At the PBEsol level, CaRhAl5 in P4/mmm shows an E_f of -0.47 eV/atom.